Simulation summary

beta-quartz O2Si, +0.75% strain applied along the [1-100] axis | non-SCC DFTB (tight binding) | E_strained − E_unstrained 0.284 meV per atom | uniaxial stress (tension positive) 0.938 GPa
monoclinic SSb4Se2Te3 (Cm), biaxial ε_∥ = +4.5%, (010) plane | PET-MAD-S 1.6 (machine-learned potential) (remark: doubtful: it relaxed to a cell whose proportions differ from the given one's by over 8%) | E_strained − E_unstrained 10.19 meV per atom | average in-plane stress (σ_xx + σ_yy)/2 (tensile > 0) 1.026 GPa
orthorhombic MoSi4Ti2W (Pmm2), under biaxial strain of +3% in the (001) plane, other dimensions fixed | MACE-MPA-0 (machine-learned potential) (remark: doubtful: it relaxed to a cell whose proportions differ from the given one's by over 8%) | E_strained − E_unstrained 30.64 meV per atom | average in-plane stress (σ_xx + σ_yy)/2 (tensile > 0) 10.01 GPa
trigonal CdSe2Zn (P3m1), biaxial ε_∥ = +0.5%, (0001) plane | DFT-PBE | E_strained − E_unstrained 0.296 meV per atom | average in-plane stress (σ_xx + σ_yy)/2 (tensile > 0) 0.445 GPa